Computed values

At the PET-OMat-S (machine-learned potential) level, CdCoSeTe (Cm) shows a G_Hill of 11.89 GPa, an aggregate Young's modulus Y (VRH) of 32.23 GPa, a highest phonon frequency at q = 0 for the cell used in the calculation of 214.4 cm^-1, a Poisson's ratio νH in the Hill approximation of 0.355, a polycrystalline longitudinal sound velocity of 3.074 km/s and a S-wave velocity of the polycrystalline material of 1.458 km/s.
At the EAM (force field) level, AgAuCu2 (P4/mmm) shows a G_Hill of 28.18 GPa, an aggregate Young's modulus Y (VRH) of 78.67 GPa, an elastic tensor component C11 of 174.4 GPa, an elastic tensor component C12 of 101.4 GPa, an elastic tensor component C13 of 123.3 GPa and an elastic tensor component C33 of 122.1 GPa.
According to PBE+D3(BJ), GeSSe (P3m1) has a G_Hill of 22.67 GPa, an aggregate Young's modulus Y (VRH) of 57.20 GPa, an elastic tensor component C11 of 129.0 GPa, an elastic tensor component C12 of 43.25 GPa, an elastic tensor component C13 of 16.60 GPa and an elastic tensor component C33 of 34.12 GPa.
At the PET-OMat-S (machine-learned potential) level, CSi9 (Imm2) shows a G_Hill of 66.46 GPa, an aggregate Young's modulus Y (VRH) of 162.3 GPa, a Poisson's ratio νH in the Hill approximation of 0.221, a Vickers hardness predicted by an empirical model of 10.04 GPa, a polycrystalline longitudinal sound velocity of 8.720 km/s and a S-wave velocity of the polycrystalline material of 5.217 km/s.
According to DFT-LDA, ordered AlAs0.5P0.5 (P3m1) has a G_Hill of 44.34 GPa, an aggregate Young's modulus Y (VRH) of 112.5 GPa, an elastic tensor component C11 of 146.9 GPa, an elastic tensor component C12 of 55.10 GPa and an elastic tensor component C13 of 39.80 GPa.
According to PET-OMat-S+D3(BJ) (machine-learned potential), ordered InSe0.5S0.5 (P63mc) has a G_Hill of 15.35 GPa, an aggregate Young's modulus Y (VRH) of 39.78 GPa, an elastic tensor component C11 of 71.83 GPa, an elastic tensor component C12 of 28.56 GPa, an elastic tensor component C13 of 16.94 GPa and an elastic tensor component C33 of 40.23 GPa.
At the MACE-MPA-0 (machine-learned potential) level, Al3Rh (Pm-3m) shows a G_Hill of 48.93 GPa, an aggregate Young's modulus Y (VRH) of 132.1 GPa, an elastic tensor component C11 of 197.8 GPa, an elastic tensor component C12 of 121.5 GPa, an elastic tensor component C44 of 57.78 GPa and a Poisson's ratio νH in the Hill approximation of 0.350.
According to SevenNet-l3i5 (machine-learned potential), ordered Cu2Sb0.75As0.25 (P4mm) has a G_Hill of 16.41 GPa, an aggregate Young's modulus Y (VRH) of 46.38 GPa, an elastic tensor component C11 of 119.6 GPa, an elastic tensor component C12 of 72.84 GPa, an elastic tensor component C13 of 79.53 GPa and an elastic tensor component C33 of 103.8 GPa.
At the MACE-MPA-0 (machine-learned potential) level, TiNb2Mo5 (Cm) shows a G_Hill of 80.14 GPa, an aggregate Young's modulus Y (VRH) of 217.4 GPa, a Poisson's ratio νH in the Hill approximation of 0.357, a polycrystalline longitudinal sound velocity of 6.299 km/s, a S-wave velocity of the polycrystalline material of 2.972 km/s and a θD^el of 392.6 K.
At the PET-OMat-S (machine-learned potential) level, Nb2P3Ta (P2/m) shows a G_Hill of 66.12 GPa, an aggregate Young's modulus Y (VRH) of 174.8 GPa, a Poisson's ratio νH in the Hill approximation of 0.322, a polycrystalline longitudinal sound velocity of 5.712 km/s, a S-wave velocity of the polycrystalline material of 2.930 km/s and a θD^el of 383.6 K.
According to DFT (PBE), ordered Ge0.25Sn0.75 (P-4m2) has a G_Hill of 22.48 GPa, an aggregate Young's modulus Y (VRH) of 56.87 GPa, an elastic tensor component C11 of 72.54 GPa, an elastic tensor component C12 of 18.89 GPa, an elastic tensor component C13 of 29.37 GPa and an elastic tensor component C33 of 62.23 GPa.
According to PET-OMat-S (machine-learned potential), ordered Sn0.4Ge0.6S (C2/m) has a G_Hill of 29.96 GPa and an aggregate Young's modulus Y (VRH) of 73.72 GPa.
At the MACE-MPA-0 (machine-learned potential) level, C4Mo3Nb3 (P4mm) shows a G_Hill of 130.6 GPa, an aggregate Young's modulus Y (VRH) of 345.4 GPa, an elastic tensor component C11 of 508.8 GPa, an elastic tensor component C12 of 253.7 GPa, an elastic tensor component C13 of 221.0 GPa and an elastic tensor component C33 of 510.1 GPa.
At the rigid-ion Morse (force field) level, ordered SrZr0.5Ti0.5O3 (Amm2) (remark: doubtful) shows a G_Hill of 101.4 GPa, an aggregate Young's modulus Y (VRH) of 255.0 GPa, a Poisson's ratio νH in the Hill approximation of 0.257, a polycrystalline longitudinal sound velocity of 7.783 km/s, a S-wave velocity of the polycrystalline material of 4.452 km/s and a θD^el of 621.4 K.
At the DFT-LDA level, BiSb (bismuth antimonide) (R3m) shows a G_Hill of 25.02 GPa, an aggregate Young's modulus Y (VRH) of 63.45 GPa, an elastic tensor component C11 of 97.80 GPa, an elastic tensor component C12 of 28.32 GPa, an elastic tensor component C13 of 29.87 GPa and an elastic tensor component C33 of 53.99 GPa.
At the PET-OMat-S (machine-learned potential) level, cubic potassium cadmium fluoride shows a G_Hill of 21.01 GPa, an aggregate Young's modulus Y (VRH) of 55.97 GPa, an elastic tensor component C11 of 105.8 GPa, an elastic tensor component C12 of 30.36 GPa, an elastic tensor component C44 of 13.89 GPa and a Poisson's ratio νH in the Hill approximation of 0.332.